Calculated properties

We ran ωB97X-D3(BJ) on gaseous MoH2F4⁻ (doublet, anion of: tetrafluorodihydridomolybdenum) and found that its largest F-Mo-H angle is 138 degrees and its H-Mo-H angle is 58 degrees.